Calculated properties

According to PET-MAD-S 1.6 (machine-learned potential), the hafnium tungsten titanium oxide HfWTi₂O₈ (Pmm2) ((001)-plane biaxial strain: -0.75%) (remark: doubtful: it relaxed to a cell whose proportions differ from the given one's by over 8%) has an average volume per atom of 17.0 A^3/atom. At the optB88-vdW level, W₃MoS₆Se₂ (P3m1) (uniaxial strain ε = +3% along [11-20]) shows a theoretical E_g (direct) of 0.833 eV. According to LDA, monoclinic ZrO2 (P21/c) has a heat of formation of -4.02 eV per atom. In experiments on it, the formation enthalpy is -258.2 kcal/mol, or -3.732 eV/atom (baddeleyite). According to PBE, intermetallic Fe₅Co₂PdNi₂ (P4/mmm) ([001] axis strained by +1.5%, remaining dimensions unchanged) (remark: doubtful) has a ΔE vs. the undeformed cell of 1.875 meV/atom.